Simulation summary

ordered Hf2.5Zr0.5N2 in #47; r²SCAN; volume per atom 14.1 Å³ per atom
NbSb3(N3)12 in #1, without spin polarization; r²SCAN+rVV10; volume per atom 13.3 Å³ per atom
NaTlCu12Al16Th2O48 in #196; r²SCAN; volume per atom 9.1 Å³ per atom
Rh2TiGa in C2/m; r²SCAN; volume per atom 14.1 Å³ per atom